Crystal	Case	Functional	Remark	Segregation energy from a substitutional site in bulk CuAl2 (negative if bound) (most stable site) [eV]
Cl substituting for Al at the (112)[1-10] symmetric tilt grain boundary in θ-CuAl2	one solute atom per 0.83 nm²	RPBE	not checked against measurements; the solute relaxes over 1 Å off that site	-0.83